Simulation summary

With harmonic transition-state theory on optB88-vdW//rev-vdW-DF2, we obtain for the reaction Mo(CH2CHCH2)Cp(CO)2* + O* → Mo(CH2CCH2)Cp(CO)2* + OH* on Mo(111) (remark: the same calculation in rev-vdW-DF2 missed its lab check on barriers) a log10 of the forward rate constant in s⁻¹ (200 °C, per site at unit coverages) of 3.8, a log10 of the forward rate constant in s⁻¹ (300 °C, per site at unit coverages) of 5.5, a log10 of the forward rate constant in s⁻¹ (400 °C, per site at unit coverages) of 6.7 and a log10 of the backward rate constant in s⁻¹ (300 °C, per site at unit coverages) of -2.8.

Calculations on the dissociation of adsorbed CH$_2$NC(CH$_3$)NC into adsorbed CHNC(CH$_3$)NC and H on Ru(10$\bar{1}$5) with harmonic transition-state theory on rev-vdW-DF2 (remark: this method missed its lab check on barriers) yield a log10 of the forward rate constant in s⁻¹ (200 °C) of 8.3, a log10 of the forward rate constant in s⁻¹ (300 °C) of 9.2, a log10 of the forward rate constant in s⁻¹ (400 °C) of 9.9 and a log10 of the backward rate constant in s⁻¹ (300 °C, per site at unit coverages) of 6.7.